Task: estimate the HSE06 with r2SCAN's spin-orbit shift result for the 2D heterostructure indium monoselenide/copper tungsten sulfide.
Answer: computed band gap of the bottom layer 2.48 eV and computed band gap of the top layer 2.39 eV

Task: estimate the HSE06 with r2SCAN's spin-orbit shift result for the 2D heterostructure molybdenum disulfide/bismuth telluroiodide.
Answer: computed band gap of the bottom layer 1.17 eV and computed band gap of the top layer 2.07 eV